Calculations on K2HgSnO4 (space group C2) with r2SCAN meta-GGA yield a calculated lowest direct bandgap of 2.36 eV and a calculated electronic band gap E$_{g}$ with SOC included of 1.77 eV.

With HSE06 hybrid DFT, we obtain for V$_{3}$Se$_{4}$ (space group C2/m) a calculated lowest direct bandgap of 0.53 eV.

Calculations on RbAg$_{2}$VBr$_{6}$ (space group P1) with HSE06 hybrid DFT yield a calculated lowest direct bandgap of 1.83 eV.

Calculations on C$_{8}$H$_{5}$CrNO$_{3}$ (space group P2$_{1}$/c) with HSE06 hybrid DFT yield a calculated lowest direct bandgap of 3.89 eV and a calculated electronic band gap E$_{g}$ with SOC included of 3.88 eV.

Calculations on SrAuCrTe3 (space group P21/m) with HSE06 hybrid DFT yield a calculated lowest direct bandgap of 0.29 eV.

Calculations on Ba$_{3}$NbAs$_{3}$O (space group Pnma) with HSE06 hybrid DFT yield a calculated lowest direct bandgap of 1.65 eV and a calculated electronic band gap E$_{g}$ with SOC included of 1.57 eV.

With r²SCAN+rVV10, we obtain for NaZrBr$_{4}$ (space group P2/m) a calculated lowest direct bandgap of 0.67 eV.

Calculations on K3Sm2SbTe6 (space group C2/m) with HSE06 hybrid DFT (remark: 4f levels left out) yield a calculated lowest direct bandgap of 2.50 eV, a calculated electronic band gap E$_{g}$ with SOC included of 2.23 eV and a calculated spin-orbit-corrected direct band-gap energy of 2.32 eV.

With HSE06 hybrid DFT, we obtain for Cs$_{2}$VTeSe$_{2}$ (space group C2/m) a calculated lowest direct bandgap of 2.02 eV and a calculated electronic band gap E$_{g}$ with SOC included of 1.98 eV.

With HSE06 hybrid DFT, we obtain for SrZnBiH (space group P3m1) a calculated lowest direct bandgap of 1.11 eV, a calculated electronic band gap E$_{g}$ with SOC included of 0.50 eV and a calculated spin-orbit-corrected direct band-gap energy of 0.50 eV.

Calculations on ZnTeO$_{3}$ (space group P2$_{1}$/c) with HSE06 hybrid DFT yield a calculated lowest direct bandgap of 3.75 eV, a calculated electronic band gap E$_{g}$ with SOC included of 3.72 eV and a calculated spin-orbit-corrected direct band-gap energy of 3.72 eV.

Calculations on TlCoF$_{4}$ (space group C2/c) with HSE06 hybrid DFT yield a calculated lowest direct bandgap of 2.76 eV and a calculated electronic band gap E$_{g}$ with SOC included of 2.73 eV.

Calculations on Ce3PuO8 (space group R-3m) with HSE06 hybrid DFT yield a calculated lowest direct bandgap of 2.66 eV.

Calculations on Na2CuAuF8 (space group P-1) with r2SCAN meta-GGA yield a calculated lowest direct bandgap of 1.56 eV and a calculated electronic band gap E$_{g}$ with SOC included of 1.34 eV.

With HSE06 hybrid DFT, we obtain for Ca$_{2}$TmPaO$_{6}$ (space group R3) (remark: 4f levels left out) a calculated lowest direct bandgap of 5.47 eV, a calculated electronic band gap E$_{g}$ with SOC included of 5.10 eV and a calculated spin-orbit-corrected direct band-gap energy of 5.17 eV.

With HSE06 hybrid DFT, we obtain for CeScCl$_{5}$ (space group P2$_{1}$/m) a calculated lowest direct bandgap of 1.02 eV.